## MnWCl₇ (space group P4₂/mmc)
r²SCAN+rVV10 results
formation energy: -1.3 eV per atom